First-principles data

When Pca2₁ ZrO2 with 18.8% Sm on cation sites, compensated by vacancies on 4.69% of O sites (zero pressure, one Zr26Sm6O61 SQS) is calculated with r²SCAN+rVV10 (remark: not checked against measurements; the polar phase is strongly distorted), the average ion-clamped dielectric constant ε∞ is 4.85. When N(CH3)3 adsorbed on Al/Rh-terminated RhAl(110) is calculated with rev-vdW-DF2, the ΔZPE of adsorption is 0.06 eV, the net charge of the adsorbed species by Bader analysis is -0.09 e, the ΔWF on adsorption, 1.01 nm² per adsorbate is -1.14 eV and the highest unscaled harmonic adsorbate frequency ω_max is 3018 1/cm. We ran r²SCAN+rVV10 on H-passivated Si(110) slab, one H per top Si atom, with 0.8 HCl per square nanometre adsorbed on it (A = 1.25 nm² per surface cell) (remark: a rebuilt layer, which a real surface needn't reach) and found that its Bader charge state (average net charge) of newly added H attached to 1 Si is -0.68 e and its average H–Si distance for added H with 1 bonded Si neighbours is 1.490 Å. We ran r²SCAN-D4//ωB97X-D3(BJ) on the gas-phase ion-pair formation e⁻ + n-C3F7I → CF2ICF2⁻ (as loosely held pieces) + CF3⁺ + e⁻ (parent molecule: heptafluoro-1-iodopropane) (remark: not checked against measurements) and found that its 0 K thermochemical threshold energy is 9.73 eV.